Calculations on Ni4Sc3Si2Sn2 (Immm) with r²SCAN yield an interband ε2 (3 eV) of 13 and an interband ε2 (5 eV) of 9.0.
Calculations on ZrNb2C3 (Immm) with r²SCAN yield an interband ε2 (3 eV) of 8.8 and an interband ε2 (5 eV) of 12.
With r²SCAN+rVV10, we obtain for Y2Au2Bi (P4/mbm) an interband ε2 (3 eV) of 13 and an interband ε2 (5 eV) of 5.8.
Calculations on hcp Cd with r²SCAN yield an interband ε2 (3 eV) of 5.7 and an interband ε2 (5 eV) of 0.85.
Calculations on AlNi2Tm2 (Immm) with r²SCAN yield an interband ε2 (0.5 eV) of 70, an interband ε2 (0.75 eV) of 45, an interband ε2 (1 eV) of 33, an interband ε2 (1.25 eV) of 26, an interband ε2 (1.5 eV) of 21 and an interband ε2 (2 eV) of 18.
With r²SCAN, we obtain for La2Ni3AgGa4 (P-4m2) an interband ε2 (3 eV) of 11 and an interband ε2 (5 eV) of 6.8.
With r²SCAN, we obtain for Au2IrSc5 (Pbam) an interband ε2 (0.5 eV) of 49, an interband ε2 (0.75 eV) of 38, an interband ε2 (1 eV) of 29, an interband ε2 (1.25 eV) of 26, an interband ε2 (1.5 eV) of 23 and an interband ε2 (2 eV) of 17.
With r²SCAN, we obtain for Rh5CuAl4 (P4/mmm) an interband ε2 (3 eV) of 12 and an interband ε2 (5 eV) of 4.8.